{"formula": "ZrIn2Si", "sg": "I4/mmm", "xc": "hybrid DFT (HSE06)", "average volume per atom [Å³ per atom]": 20}
{"formula": "SiGe4C", "sg": "P3m1", "case": "at p = 4.5 GPa", "xc": "hybrid DFT (HSE06)", "average volume per atom [Å³ per atom]": 18}
{"formula": "Ta6AgAu3", "sg": "Amm2", "xc": "EAM (force field)", "remark": "doubtful: it relaxed to a cell whose proportions differ from the given one's by over 8%", "average volume per atom [Å³ per atom]": 18}
{"formula": "SrLaN4", "sg": "C2", "xc": "PET-OMAD-S (machine-learned potential)", "average volume per atom [Å³ per atom]": 15}